OFR2 run on ordered In0.25Al0.25Ga0.5As0.5P0.5 in Pm, no. 6 finished: energy relative to the composition-weighted average of InGa3As2P2 and InAl3As2P2 in their Pmm2 forms = 0.360 meV per atom
PBE0 run on Na4MoN2O2 in P-1, no. 2, Cl-on-O substitution (4-fold site), 1 in 8 (remark: doubtful: differences from other cells or methods may come from unequal k-meshes, smearings or other settings) finished: largest on-site spin moment = 0.377 Bohr magnetons
GFN1-xTB (tight binding) run on 2H-InAs finished: bulk modulus B = 53 GPa; vs expt.: InAs (F-43m): bulk modulus 57.94 GPa
PBEsol run on Ca2Au3Zn6 in P31m, no. 157, neutral antisite Ca on the Zn sublattice (8-fold site), 33-atom cell, from the pure elements (remark: doubtful) finished: formation energy E_f = 0.68 eV